Computed values

| compound | symmetry | system | method | remark | result | experiment |
|---|---|---|---|---|---|---|
| NiRhAl2 | No. 123 | - | r2SCAN+rVV10 | - | bulk modulus 198 GPa | - |
| LiSr2BiSe | No. 129 | - | r2SCAN | - | net magnetic moment μ 0.00 μB/atom | - |
| Zr6AuBi2 | No. 189 | face: (0 0 1) | r2SCAN+rVV10 | - | contribution of {0001} to the surface area of the equilibrium crystal shape (ECS) 2 % | - |
| Ag2Mg7SnTe10(111) surface | No. 3 | - | r2SCAN+rVV10 | may be polar | E_surf 0.44 J m⁻² | - |
| TlCl | No. 221 | - | G₀W₀@r2SCAN | - | theoretical G₀W₀ quasiparticle band gap 3.65 eV | band gap = 3.22 eV (indirect) |
| ScCo2Si2(001) surface | No. 139 | NSP calculation | r2SCAN | - | WF 3.26 eV | - |
| Rh4SnBi4Sb3 | P1 | - | r2SCAN+rVV10 | - | G 43 GPa; E-modulus 113 GPa | - |
| BiNb3O9 | No. 11 | - | r2SCAN | - | bulk modulus 117 GPa | - |
| Sr2CaSc2O6 | No. 139 | - | r2SCAN | - | net magnetic moment μ 0.00 μB/atom | - |
| ordered AlSb0.75As0.25 | No. 121 | - | r2SCAN+rVV10 | - | density ρ 4.15 g/cm^3; decomposition energy (negative if stable) 16 meV per atom; cohesive energy of the solid 3.62 eV atom⁻¹ | - |
| Cr3Ti2WO16(001) surface | No. 11 | - | r2SCAN+rVV10 | - | ionization potential (semilocal DFT) 8.87 eV; electron affinity (semilocal DFT) 6.95 eV | - |
| U3GeSi4 | No. 38 | - | r2SCAN | - | site magnetic moment (max.) 2.28 μ_B; saturation magnetic polarisation Js 0.00 T; Fermi-level spin polarization magnitude 0.00 %; magnetic energy difference ΔE = E_other − EFM (lowest-energy other order) -47 meV per magnetic atom | - |
| GeS2 | No. 88 | - | HSE06 | - | E_form -0.39 eV atom⁻¹ | GeS2 (phase not stated): formation enthalpy = -125.4 kJ/mol (298 K) |
| GeMoO5 | P2/c | - | r2SCAN+U+rVV10 | - | net magnetic moment μ 0.00 μB/atom | - |
| Ti2Nb4N3Cl5F | No. 7 | - | r2SCAN+D4 | - | bulk modulus 46 GPa | - |
| NiWN2(11-24) surface | No. 194 | - | r2SCAN | - | E_surf 2.47 J m⁻² | - |
| Tl2WO4 | No. 5 | - | r2SCAN+rVV10 | - | volume 18.9 Å^3/atom | - |
| In6W4Se17 | P3 | - | vdW-DF3-opt2 | - | density ρ 6.81 g/cm^3; decomposition energy (negative if stable) 35 meV per atom | - |
| La8PdTa6MoO32 | P1 | (100) surface | r2SCAN | - | E_surf 1.10 J m⁻² | - |
| Si | Pbam | - | r2SCAN+rVV10 | - | density ρ 2.29 g/cm^3; cohesive energy of the solid 4.77 eV atom⁻¹ | Si (Fd-3m): cohesive energy = 450 kJ/mol (enthalpy of sublimation); Si (α): density = 2.33 g/cm³ (298 K) |
| KNaAl2Te2S2 | No. 2 | - | r2SCAN+rVV10 | - | bulk modulus 22 GPa | - |
| CuV2O6(100) surface | No. 14 | - | r2SCAN | may be polar | E_surf 1.03 J m⁻² | - |
| ordered Hg0.25Cd0.75Te | No. 38 | - | r2SCAN+rVV10 | - | net magnetic moment μ 0.00 μB/atom | - |
| OsRh15As8 | P-42m | - | r2SCAN | - | volume 15.4 Å^3/atom | - |
| Na4CuSc2In3ZrS12 | P21/m | - | DD-r2SCANH with spin-orbit coupling | - | theoretical energy band gap 2.20 eV | - |
| Cu2ZnO4 | No. 141 | - | r2SCAN+U | - | volume 10.9 Å^3/atom | - |
| RaAc11Sb4Te8 | No. 47 | - | r2SCAN+rVV10 | - | volume 38.4 Å^3/atom | - |
| LiCd8Be6AlTe16(112) surface | No. 81 | - | r2SCAN+rVV10 | - | E_surf 0.44 J m⁻² | - |
| Sc8HfB12N2F | No. 164 | - | PBEsol | - | weighted surface energy of the Wulff shape 0.66 J m⁻²; surface area fraction of the dominant form on the equilibrium crystal shape 84 %; flatness of the Wulff polyhedron 10.80; elongation of the equilibrium crystal habit 1 | - |
| RbTa2S4 | No. 59 | - | r2SCAN | - | volume 23.5 Å^3/atom | - |
| GeSe2 | No. 14 | - | a fit to the RPA's screening (on r2SCAN's bands) | - | screening parameter μ 1.17 Å⁻¹ | - |
| ordered AlAs0.25P0.75 | No. 186 | - | r2SCAN+rVV10 | - | net magnetic moment μ 0.00 μB/atom | - |